[GGA-PBEsol] Sn2SiGe3 (P3m1), (11-20) surface, 4.2 Å film, hydrogen-capped: E_surf with the bulk solid and H2 molecules as reference states = 0.329 J/m^2
[GGA-PBE] L12 Pd3Ti (Pm-3m, cubic): density of states within about 0.4 eV of the Fermi energy = 0.369 states/eV per atom